{"formula": "Cs2UOI5", "sg": "I4mm", "xc": "r2SCAN+U", "hole effective mass in the ab plane [m0]": 1.5, "hole eff. mass (c direction) [m0]": 1.1}
{"formula": "Ra3TeSe2", "sg": "P-3m1", "xc": "r2SCAN+rVV10", "hole effective mass in the ab plane [m0]": 1.1, "hole eff. mass (c direction) [m0]": 2.3}
{"formula": "Rb3VTe3Se", "sg": "R3m", "xc": "r2SCAN+rVV10", "hole effective mass in the ab plane [m0]": 0.68, "hole eff. mass (c direction) [m0]": 2.2}
{"formula": "Ba3Nb2S9", "sg": "P21/c", "xc": "r2SCAN+rVV10", "effective hole mass parallel to a [m0]": 1.2, "hole effective mass perpendicular to the ab plane [m0]": 2.7, "mh* along b [m0]": 5.7}